Calculated properties

Crystal; System; Theory; Remark; BDE(0 K) [eV]
the gas-phase dissociation H2O2 → HO2 + H; parent molecule: hydrogen peroxide; B2GP-PLYP-D3(BJ)//ωB97X-D3(BJ); not checked against measurements; 3.55
BBr2(SH) → BBr2 + SH (gas phase); -; CCSD(T)//ωB97X-D3(BJ); not checked against measurements; 4.42